Compound; Symmetry; System; Theory; Remark; Result
Au2WS4; I-42m; -; optB88-vdW; -; lowest optical-branch frequency at the BZ center (negative for an imaginary mode) 31.41 cm⁻¹
TiVRu2Si4; P4/mmm; -; HSE06; -; formation energy -0.51 eV/atom
IrSiGe; Pmn2_1; -; PBEsol; -; mean atomic volume 16.1 Å³/atom
AuSbO4; I-4; -; LDA; -; mean atomic volume 14.4 Å³/atom
Ba2SrSc4O9; R-3m; -; B3PW91; doubtful: it includes the strain energy of another functional's geometry; ΔE_mix vs. R-3m Ba3Sc4O9 and R-3m Sr3Sc4O9 12.60 meV/atom
In2SnTeO8; Cmmm; at 6 GPa; PBEsol; -; lowest optical-branch frequency at the BZ center (negative for an imaginary mode) 37.07 cm⁻¹
CsCO3; R-3c; -; r2SCAN; -; "a-axis lattice constant 6.015 Å; calculated density 2.717 g/cm³; mean nearest-neighbour (NN) spacing 1.638 Å"
Pb3SiGe4; Amm2; -; r2SCAN; -; formation energy 0.26 eV/atom